First-principles data

compound  symmetry  method  shear modulus [GPa]  Young's modulus [GPa]  Poisson ratio  density [g/cm³]  hydrostatic bulk modulus [GPa]  universal anisotropy index
B2 Rh2 Sr1  Fddd, #70  r²SCAN  62.9  166  0.32  6.94  151  0.58